First-principles data

According to r2SCAN+rVV10//rev-vdW-DF2, the reaction CH3CH2OH* → CH2CH2OH* + H* on Ru(0001) precovered with 1.3 hfac per nm² (1.59 nm² cell, hfac: hexafluoroacetylacetonate) (remark: the same calculation in rev-vdW-DF2 missed its lab check on clean surfaces' barriers; the clean surface's cell may differ in width) has a coverage-induced shift of the transition-state energy from its clean-surface value, both relative to the gas phase of -0.28 eV.